crystal & space group & functional & remark & bulk over shear modulus & longitudinal sound speed [km/s] & transverse sound speed [km/s] & mean sound speed [km/s] & Debye temperature [K] & minimum lattice thermal conductivity [W/(m K)] \\
\hline
Co2P3O10 & P-1 & r2SCAN+U & - & 1.93 & 5.33 & 2.95 & 3.29 & 397 & 1.0 \\
Pd$_{5}$Rh & P4/mmm & r²SCAN & metallic, and in good metals electrons carry most of the heat & 2.69 & 4.90 & 2.44 & 2.74 & 332 & 0.90 \\
zirconium pyroarsenate & C2/c & r²SCAN & - & 1.76 & 5.87 & 3.34 & 3.71 & 456 & 1.2 \\
PtMnBi$_{2}$O$_{8}$ & Cmmm & r²SCAN & metallic, and in good metals electrons carry most of the heat & 2.84 & 5.39 & 2.64 & 2.96 & 381 & 1.1 \\
Pd$_{3}$MnSr$_{2}$As$_{4}$ & P-4m2 & r²SCAN & metallic, and in good metals electrons carry most of the heat & 2.66 & 4.31 & 2.15 & 2.42 & 264 & 0.65 \\
tantalum pentafluoride & C2/m & r2SCAN+rVV10 & - & 1.16 & 2.72 & 1.72 & 1.90 & 239 & 0.61 \\
FeCuAg$_{2}$O$_{4}$ & P2/m & r2SCAN+U & - & 3.68 & 5.44 & 2.43 & 2.74 & 355 & 1.1 \\
CaLaMg2Sn2 & P-3m1 & r²SCAN & metallic, and in good metals electrons carry most of the heat & 1.32 & 4.56 & 2.80 & 3.09 & 307 & 0.63 \\
C10H8Cl3N3OS & P-1 & r2SCAN+rVV10 & - & 2.21 & 3.43 & 1.82 & 2.04 & 269 & 0.78 \\
Zn$_{2}$CaAs$_{2}$ & P-3m1 & r²SCAN & - & 1.59 & 4.84 & 2.83 & 3.14 & 340 & 0.77 \\
YRhIr & Imma & r²SCAN & metallic, and in good metals electrons carry most of the heat & 2.40 & 4.97 & 2.57 & 2.88 & 329 & 0.83 \\
BaLa5P6 & C2/m & r2SCAN+rVV10 & metallic, and in good metals electrons carry most of the heat & 2.06 & 4.82 & 2.62 & 2.92 & 284 & 0.60 \\
LaNiCuGaSn & P4/nmm & r²SCAN & metallic, and in good metals electrons carry most of the heat & 3.19 & 4.23 & 1.99 & 2.24 & 248 & 0.63 \\
ZnNdAsO & P4/nmm & r²SCAN & - & 1.92 & 4.44 & 2.46 & 2.74 & 309 & 0.75 \\
garnet-type Fe$_{2}$Li$_{3}$Na$_{3}$F$_{12}$ & - & r2SCAN+U & - & 1.90 & 5.17 & 2.88 & 3.20 & 420 & 1.2 \\
FePbO$_{4}$ & P2/c & r2SCAN+U & - & 2.46 & 5.42 & 2.78 & 3.12 & 411 & 1.2 \\
ZnAgSr$_{6}$ & I4/mmm & r²SCAN & metallic, and in good metals electrons carry most of the heat & 1.62 & 3.05 & 1.77 & 1.97 & 168 & 0.30 \\
Au$_{8}$Mg$_{2}$Y & C2/m & r²SCAN & metallic, and in good metals electrons carry most of the heat & 4.09 & 3.26 & 1.40 & 1.58 & 179 & 0.49 \\
Sc2Mg3Cu4 & P-3m1 & r²SCAN & metallic, and in good metals electrons carry most of the heat & 2.16 & 5.20 & 2.79 & 3.11 & 363 & 0.92 \\
La5Cu4AuAl15 & I4mm & r²SCAN & metallic, and in good metals electrons carry most of the heat & 1.53 & 5.60 & 3.31 & 3.66 & 403 & 0.93 \\
PrIrIn$_{5}$ & P4/mmm, No. 123 & r²SCAN & metallic, and in good metals electrons carry most of the heat & 1.83 & 3.90 & 2.19 & 2.44 & 252 & 0.56 \\
AlCu$_{2}$Ba$_{2}$F$_{12}$ & P-1 & r²SCAN & - & 2.17 & 4.63 & 2.48 & 2.77 & 351 & 0.97 \\
LaGaN & Cmcm & r²SCAN & metallic, and in good metals electrons carry most of the heat & 1.89 & 5.04 & 2.81 & 3.13 & 354 & 0.86 \\
DyNi4Si & Cmmm & r²SCAN & metallic, and in good metals electrons carry most of the heat & 2.17 & 5.58 & 2.98 & 3.33 & 419 & 1.1 \\